Simulation summary

crystal & functional & remark & result \\
\hline
gas-phase protolysis Ti(N(CH3)2)2Cl2 + N2H4 → Ti(N(CH3)2)2(NH2NH)Cl + HCl & ωB97M-V on a saddle from the learned potential OrbMol-v2 & not checked against measurements; DFT didn't confirm this saddle & electronic energy of the transition state for step 2 of 2 on the singlet pathway relative to the separated reactants 28.2 kJ mol⁻¹ \\
the gas-phase ligand exchange PtH(MeCp)(CH3)2 + SiH4 → PtH2(MeCp)(CH3) + SiH3CH3 & PW6B95-D3(BJ) on a saddle from the learned potential OrbMol-v2 & not checked against measurements; DFT didn't confirm this saddle & electronic energy of the singlet transition state relative to the separated reactants 160.9 kJ mol⁻¹ \\